At the r2SCAN meta-GGA level, a near-interface N dangling bond back-bonded to two Si for Si3N4 on polar Al0.25Ga0.75N faces (Si3N4/Al0.25Ga0.75N interface #2 (N-polar, (000-1)), 1.8 Å on the amorphous Si3N4 side) (remark: one site in one model; the same calculation in HSE06 missed its lab check) shows a thermodynamic charge transition level ε(0/-1) referenced to the Al0.25Ga0.75N valence band maximum of 1.14 eV.